Formula, Space group, System, Method, avg. surface energy γ_s [J m-2], Mean direction-averaged surface stress (tensile positive) [N/m]
(1 1 1) cubic V₃Al₂C surface, "P4₁32, no. 213", "V₃C₃-terminated, with 3 V beneath and, on the other side, terminated by 3 V, with 3 Al beneath", r2SCAN, 2.54, 0.6